Computed values

ZnCr2Se2S2 in No. 216 by r2SCAN meta-GGA => net moment 0.0 μB per atom
TiCo2Ni in No. 123 by r2SCAN meta-GGA => elastic constant (C11) 297 GPa, elastic constant (C12) 177 GPa, elastic constant (C13) 140 GPa, elastic constant (C33) 240 GPa, elastic constant (C44) 144 GPa, elastic constant (C66) 118 GPa
MoRh6Ir2 in No. 12 by r2SCAN meta-GGA => states at the Fermi level 0.91 per eV per atom
La4CoRu3Si4 in No. 115 by r2SCAN meta-GGA => mean interband ε2 from 800 to 2500 nm 24
La2NiAl in R3m by r2SCAN meta-GGA => field gradient Vzz (Ni) 4.66 ×10²¹ V/m², field gradient's asymmetry (Ni) 0.00, quadrupole coupling size (Ni) 18.2 MHz, highest NQR line (Ni) 9.12 MHz, field gradient Vzz (Al) 2.65 ×10²¹ V/m², field gradient's asymmetry (Al) 0.00
ordered Ta0.5Nb2.5Mo2 in No. 123 by r2SCAN meta-GGA => width of hyperbolic range 0.00 eV, mean interband ε2 from 800 to 2500 nm 37
Fr3CuF6 in No. 2 by r2SCAN meta-GGA => field gradient Vzz (Cu) 0.019 ×10²¹ V/m², field gradient's asymmetry (Cu) 0.86, quadrupole coupling size (Cu) 0.100 MHz, highest NQR line (Cu) 0.056 MHz
Sr(OH)Cl·4H2O in No. 2 by r2SCAN+rVV10 => energy of formation -1.4 eV per atom
Au2HfTe3 in No. 11 by r2SCAN+rVV10 => states at Fermi level with spin-orbit coupling 0.11 per eV per atom
Sb3AsS6 in No. 26 by r2SCAN+rVV10 => mean Bader basin volume (Sb) 21.5 Å³, mean Bader basin volume (As) 18.7 Å³, mean Bader basin volume (S) 26.1 Å³
Ni4Pt in No. 74 by HSE06 hybrid DFT => calculated band gap 0.0 eV
Na2Mg2US6 in No. 12 by r2SCAN shifted to the HSE06 gap => refractive index at 589 nm (perpendicular to the ab plane) 2.34, refractive index at 589 nm (along a) 2.58, refractive index at 589 nm (along b) 2.63